{"formula": "NaTl2VO4 (sodium thallium vanadium oxide)", "sg": "P21/m", "xc": "r²SCAN+rVV10", "calculated density [g cm⁻³]": 6.74, "signed distance to the hull of all other phases (positive above) [meV per atom]": -5, "cohesive energy per atom [eV/atom]": 4.69}